compound & case & method & remark & result \\
\hline
W(NtBu)2(NMe2)2 adsorbed on Si(100)-(2×1), with one F on each dimer atom & 0.42 intact molecules per nm² & RPBE-D3//r2SCAN+rVV10 & not checked against measurements; at best metastable, as a reacted form is lower in r2SCAN+rVV10 & adsorption energy (negative if bound) -0.65 eV \\
cubic boron arsenide & Bi dopant on an As site & DFT-HSE06 & - & distance from the Bi atom to its nearest neighbour, B (charge 0) 2.23 Å; displacement of the Bi atom from the lattice site (charge 0) 0.01 Å \\